DFT results

Formula & Symmetry & Functional & Remark & Computed smallest direct gap [eV] \\
\hline
monoclinic Cd$_2$HgSTe$_2$ & No. 8 & GGA-PBEsol & doubtful: the gap is so narrow that the bands may be crossed or inverted & 0.040 \\